r2SCAN+rVV10 run on Mn diffusion in bulk Cu (remark: the same calculation in r2SCAN missed its lab check) finished: migration energy of the Mn–vacancy pair on Cu sites = 0.78 eV